DFT results

Within HSE06, Cs2Sr2NpS6 (C2/m) is found to have a calculated band gap of 1.78 eV. Within r²SCAN, LiSrLaTi₃O₉ (P3m1) is found to have a calculated band gap of 2.57 eV. Nb₂CTeS (P3m1) was studied in HSE06, where its calculated band gap equals 0.00 eV. Within HSE06, NaAg2UCl8 (P-1) is found to have a calculated band gap of 1.91 eV. Within HSE06, BaEu2Mn2O7 (Cmcm) is found to have a calculated band gap of 0.00 eV. Within HSE06, MnVI₆ (C2/m) is found to have a calculated band gap of 0.00 eV. GaS (C2/m) was studied in HSE06, where its calculated band gap equals 2.74 eV. In the lab, GaS (hexagonal, P63/mmc) shows a band gap of 2.59 eV (indirect). Within r²SCAN, Zr₄Nb₂C₃S₃ (C2/c) is found to have a calculated band gap of 0.00 eV. Tl2Mn3F8 (C2/m) was studied in HSE06, where its calculated band gap equals 4.24 eV. Within HSE06, Ba2Cu2SbO6 (C2/m) is found to have a calculated band gap of 0.00 eV. Within HSE06, CsTaWO₆ (Imma) is found to have a calculated band gap of 4.22 eV. Experimentally, CsTaWO6 (defect pyrochlore, Fd-3m) has an optical gap of 3.8 eV (powder, undoped). Cs2NiMnS4 (Fddd) was studied in HSE06, where its calculated band gap equals 0.00 eV. Ca₂MgSn₅ (Pbam) was studied in r²SCAN, where its calculated band gap equals 0.00 eV. CrPt9In2 (P4/mmm) was studied in r²SCAN, where its calculated band gap equals 0.00 eV. Within HSE06, Ba₃ZrNb₂O₉ (P3̄m1) is found to have a calculated band gap of 0.00 eV. Ni2PdTiO6 (R3) was studied in HSE06, where its calculated band gap equals 2.13 eV. RbNa₂Tl₃Cl₆ (C2/m) was studied in HSE06, where its calculated band gap equals 4.19 eV. Ba₆TeS₅ (C2/m) was studied in HSE06, where its calculated band gap equals 2.78 eV. Within HSE06, CaYbPBr (R3m) is found to have a calculated band gap of 1.29 eV. Within HSE06, AsTe (C2) is found to have a calculated band gap of 1.11 eV. Ni₆OF₁₁ (Amm2) was studied in HSE06, where its calculated band gap equals 2.56 eV. Cu₄HfTe₄ (I4̄2m) was studied in HSE06, where its calculated band gap equals 2.02 eV. TlAg(SO4)2 (C2/m) was studied in HSE06, where its calculated band gap equals 2.49 eV. CsMgAs (P4/nmm) was studied in r2SCAN+rVV10, where its calculated band gap equals 1.46 eV.